At the HSE06 on r²SCAN geometries level, an O atom (bonded to 3 In and 1 Zn; 2.80 Å from the defect) at interstitial H (charge -1; as a hydroxyl; nearest metals Zn at 2.5 Å, Zn at 2.6 Å, Zn at 2.7 Å, In at 2.9 Å and Zn at 3.2 Å) in amorphous indium zinc oxide with an atomic In:Zn ratio of 1:1 (remark: such values missed their lab check; a learned potential made the glass; it may ionize in a larger cell; metals trap two of the electrons, and in HSE06 such forms are almost never as stable as charge +1) shows a ¹⁷O QCC (C_Q) of 2.86 MHz.
According to HSE06 on r²SCAN geometries, an O atom (bonded to 2 In and 1 Ga; 2.49 Å from the defect) at interstitial H (charge -1; as H on metal; nearest metals In at 1.8 Å, In at 2.0 Å, In at 2.1 Å, Ga at 3.2 Å and In at 3.5 Å) in amorphous indium gallium oxide with an atomic In:Ga ratio of 2:1 (remark: such values missed their lab check; a learned potential made the glass; usually not the lowest form at this charge) has a ¹⁷O QCC (C_Q) of 4.37 MHz.
According to r²SCAN, an O atom (bonded to 2 Ga and 1 Zn; 2.54 Å from the defect) at interstitial H (charge -1; as H on metal; nearest metals Ga at 1.5 Å, Zn at 2.4 Å, Ga at 2.5 Å, Ga at 2.9 Å and Ga at 3.3 Å) in amorphous Ga-Zn oxide (Ga:Zn = 2:1) (remark: such values missed their lab check; a learned potential made the glass; usually not the lowest form at this charge) has a ¹⁷O QCC (C_Q) of 3.45 MHz and a quadrupolar asymmetry parameter ηQ of 0.58.
At the HSE06 on r²SCAN geometries level, an O atom (bonded to 2 Ga and 1 Zn; 3.45 Å from the defect) at an O vacancy (charge +2; the missing O was bonded to 3 Ga; nearest metals Ga at 1.5 Å, Ga at 2.0 Å, Ga at 2.8 Å, Ga at 3.0 Å and Ga at 3.4 Å) in amorphous gallium zinc oxide with an atomic Ga:Zn ratio of 5:1 (remark: such values missed their lab check; a learned potential made the glass) shows a ¹⁷O QCC (C_Q) of 5.30 MHz.